| Crystal | System | Method | Remark | Ionic polarization from formal charges [μC/cm²] |
|---|---|---|---|---|
| (001) CaTiO3/CaZrO3 perovskite SL | cation planes per layer: 1 and 1, stress: zero, space group: P21, axes: pseudocubic with a ≤ b | r²SCAN+rVV10 | not checked against measurements; the cell is polar, so this may be a frozen ferroelectric's response | 6.5 |
| Ruddlesden-Popper Sr4Ti3O10 with 2 Sr replaced by Ca per 2 formula units | lowest arrangement found, stress-free, space group Pc, the ideal Ruddlesden-Popper cell's axes a ≤ b | r²SCAN+rVV10 | not checked against measurements; the Ruddlesden-Popper cell can't hold tilts that may lower it; the cell is polar, so this may be a frozen ferroelectric's response; includes local shifts around the defects | 6.9 |
| (Na, Nb) co-substituted perovskite CaTiO3 (4 Na on Ca sites and 4 Nb on Ti sites per 8 formula units) | SQS, no configurational averaging, zero stress, space group: P1, pseudocubic axes: a ≤ b ≤ c | r²SCAN+rVV10 | not checked against measurements; the perovskite cell's tilts and polarity may come from its cation order; the cell is polar, so this may be a frozen ferroelectric's response; includes local shifts around the defects | 12.0 |
| perovskite PbTiO3 | (110) film at -2% biaxial strain, space group Pm, pseudocubic axes a ≤ b | r²SCAN+rVV10 | not checked against measurements; the cell is polar, so this may be a frozen ferroelectric's response | 48.6 |
| V-doped anatase TiO2 (4 V on Ti sites and 1 Ti vacancy per 12 formula units) | lowest-energy config. found, stress σ = 0, s.g. P1, ideal anatase axes a ≤ b | r²SCAN+rVV10 | not checked against measurements; the cell is polar, so this may be a frozen ferroelectric's response; includes local shifts around the defects | 15.4 |
| antimony-doped, titanium-deficient rutile TiO2 (4 Sb_Ti and 1 Ti vacancy per 12-formula-unit supercell) | lowest arrangement found, stress-free, space group Pmm2, the ideal rutile cell's axes a ≤ b | DFT-PBEsol | not checked against measurements; the rutile cell can't hold a distortion that may lower it; the cell is polar, so this may be a frozen ferroelectric's response; its symmetry isn't settled; undoped rutile TiO2 comes out much too soft; includes local shifts around the defects | 8.3 |
| perovskite SrZrO3 with 1 Bi for Sr and 1 K for Sr in 8 formula units | lowest arrangement found, stress-free, space group P1, pseudocubic axes a ≤ b ≤ c | r²SCAN+rVV10 | not checked against measurements; functionals give different space groups; the cell is polar, so this may be a frozen ferroelectric's response; includes local shifts around the defects | 9.0 |